Computed values

formula  case  functional  remark  result
H/Si(111) surface, H-covered everywhere but the reaction site  reaction Cl* + H* → HCl(g) (recombinative desorption) at two neighbouring top atoms (Si-Cl and Si-H), 1.15 nm² surface cell  rev-vdW-DF2//r2SCAN+rVV10  r2SCAN+rVV10 missed its lab check on barriers; the saddle may be that of another motion  activation barrier 2.89 eV; reverse barrier (from the adsorbed products) 0.03 eV; overall barrier (largest rise from any state to a later one, desorption included) 3.17 eV
interstitial O2 in a-InGaZnO4  void-adjacent site whose q = 0 configuration is triplet O2 with neither O metal-bound  r²SCAN  a learned potential made the glass; not checked against measurements, and a related check on crystals missed; one site in one model  transition level below conduction band (0/-2) 0.38 eV; transition level below conduction band (0/-1) 0.80 eV; transition level below conduction band (-1/-2) -0.05 eV